Task: estimate the r²SCAN result for an extra Cd atom in organosilicate glass (SiCOH) with two methyl groups to three Si (charge +1, Fermi level at mid-gap, mean over cells' lowest sites) (remark: not checked against measurements; the glass is a bond-switching model).
Answer: solution energy (against bulk Cd) 2.07 eV and solution energy (against a free Cd atom) 1.00 eV

Task: estimate the RPBE on rescaled r²SCAN geometries result for the bound vacancy–fluorine pair in silver (Fm-3m, no. 225) (F coordinated by 12 Ag, vacancy formation energy included, F from HF releasing H2) (remark: not checked against measurements).
Answer: solution energy (without zero-point energy) 1.34 eV